First-principles data

Calculations on V3SeI7 (P3m1) with r2SCAN+rVV10 yield a crystallographic density Dx of 5.48 g/cm3, an E_compound − E_competing phases of 34 meV atom⁻¹ and a cohesive energy per atom of 3.23 eV per atom.
Calculations on Co₂SbO₅ (P1) with r2SCAN+U yield an E_f of -1.31 eV per atom.
With r2SCAN, we obtain for GaFeNb (Cmcm) a crystallographic density Dx of 8.39 g/cm3, an E_compound − E_competing phases of 31 meV atom⁻¹, a cohesive energy per atom of 4.92 eV per atom and a DOS(EF) of 0.63 per eV per atom.
Calculations on BeRbB₃O₆ (P6̄) with r2SCAN+rVV10 yield a crystallographic density Dx of 2.70 g/cm3 and a cohesive energy per atom of 6.34 eV per atom.
Calculations on Sc₂Li₄P₃Cl (P3̄m1) with r2SCAN yield a volume of 17.9 Å^3/atom.
With r2SCAN+rVV10, we obtain for Cs₂SbBr₅ (I4mm) a crystallographic density Dx of 4.18 g/cm3, an E_compound − E_competing phases of 27 meV atom⁻¹ and a cohesive energy per atom of 2.88 eV per atom.
Calculations on CoCsO₂ (Cmce) with r2SCAN+U yield a volume of 19.3 Å^3/atom.
With r2SCAN, we obtain for YZrF7 (P21) a crystallographic density Dx of 3.73 g/cm3, an E_compound − E_competing phases of 19 meV atom⁻¹ and a cohesive energy per atom of 6.00 eV per atom.
Calculations on LuOCl (C2/m) with r2SCAN yield a computed bandgap energy of 5.27 eV.
Calculations on Ir₃EuB (Fd3̄m) with r2SCAN yield a crystallographic density Dx of 14.08 g/cm3, an E_compound − E_competing phases of 563 meV atom⁻¹, a cohesive energy per atom of 5.97 eV per atom and a DOS(EF) of 0.94 per eV per atom.
With r2SCAN, we obtain for Ti₂TlF₇ (I4/mmm) an E_f of -3.26 eV per atom.
With PBE0, we obtain for Li₂CO₃ (P3₁21) a net magnetization of 0.00 Bohr magnetons per atom.
Calculations on TaMnF₈ (C2) with r2SCAN+U+rVV10 yield a crystallographic density Dx of 5.02 g/cm3 and an E_compound − E_competing phases of 75 meV atom⁻¹.
Calculations on NiCrO4 (Cmcm) with r2SCAN+U yield a current spin polarization P (maximized over direction) of 0.0 %, a maximum altermagnetic spin splitting of 0.00 eV, a mean altermagnetic band splitting of 0.000 eV and an energy of the lowest non-altermagnetic order relative to the lowest altermagnetic order of -0.4 meV per magnetic atom.
Calculations on ScB₃C₃ (R3c) (spin-paired calculation) with PBE yield an E_f of 0.04 eV per atom.
With r2SCAN+U, we obtain for WTiO₄ (I4₁md) a computed bandgap energy of 0.61 eV.
With r2SCAN, we obtain for BiPd₃Mg₄ (P4/mmm) a volume of 17.9 Å^3/atom.
With r2SCAN, we obtain for VBO4 (I41/amd) a computed bandgap energy of 1.33 eV.
With r2SCAN+rVV10, we obtain for AlMnSb₂O₆ (P1̄) an E(lowest non-FM order) − E(FM) of -10.4 meV per magnetic atom.
With r2SCAN, we obtain for Cr₃Ti₃Si₂B (P6̄2m) a computed bandgap energy of 0.00 eV.
With PBE, we obtain for PrPt3B (P4mm) a rigidity modulus of 61 GPa and an E-modulus of 162 GPa.
Calculations on marcasite-type OsSb₂ with PBE yield a crystallographic density Dx of 10.88 g/cm3, an E_compound − E_competing phases of 9 meV atom⁻¹ and a cohesive energy per atom of 4.59 eV per atom. As measured, OsSb2 (Pnnm) has a density of 11.45 g/cm³ (loellingite).
Calculations on LiLaMgIn (F-43m) with r2SCAN yield an E_f of -0.36 eV per atom.
Calculations on EuH₂S₂ (R3̄m) with r2SCAN+U, with Eu²⁺ and U = 5 eV yield a lowest empty 4f level in r2SCAN+U of 9.8 eV and an energy position of the topmost occupied 4f state from r²SCAN+U of -0.5 eV.
Calculations on Cd2P2Se6 (R-3) with r2SCAN+rVV10 yield an E_f of -0.41 eV per atom.
Calculations on GdOF (I4/m) (gap: HSE06, wavelength: 589, thickness: 500) with r2SCAN with independent particles and HSE06's gap, at 589 nm yield a n at 589 nm (for ħω < direct Eg) of 1.63 and a birefringence Δn at 589 nm for a photon energy below the direct gap of 0.069.
Calculations on Pt3Te2Se4 (C2/m) with r2SCAN yield a lowest Drude plasma frequency in any crystal direction of 2.60 eV, a maximum plasma frequency over all directions of 2.93 eV, a Fermi velocity (RMS average) of 4.39 10⁵ m/s, a ρ0λ of 30.1 10⁻¹⁶ Ω m², a (ρλ)_min (best transport axis) of 28.8 10⁻¹⁶ Ω m² and a highest ρλ among the transport axes of 31.9 10⁻¹⁶ Ω m².
With r2SCAN, we obtain for NaLuW2O8 (P2) an ε∞ (r2SCAN) of 4.13.
Calculations on NdKGeS₄ (P2₁) with HSEsol (remark: 4f moments left out) yield a net magnetization of 0.00 Bohr magnetons per atom.
With r2SCAN+U, we obtain for Mn3GeO6 (R3) an E_f of -1.99 eV per atom.
With r2SCAN, we obtain for MnCoNa₂O₄ (Imma) a maximum local moment m_max of 2.63 μB, a magnetisation μ0M of 0.00 T and an E(lowest non-FM order) − E(FM) of -65 meV per magnetic atom.
With HSE06, we obtain for AlMgLiAs₂ (P4̄m2) a computed bandgap energy of 1.50 eV.